Calculations on cotunnite-type MnF₂(001) surface [Pnma, #62] (10.3 Å slab) with HSE06 (remark: not the ground state) yield a largest local spin magnetic moment μ_spin of 4.423 μB.
Calculations on Ti3Ni2Pt2Bi4 [C2] with r²SCAN yield an average electron effective mass of 0.65 m_0.
Calculations on Hf₄GaN₂ [P2₁/m, #11] with r2SCAN+D3(BJ) yield a density of electronic states g(E) within roughly 0.4 eV on either side of the Fermi level of 0.329 states/eV per atom.
Calculations on Ti₃NbSi₂ [Fmm2, #42] with HSE06 yield a calculated band-gap energy of 0.00 eV.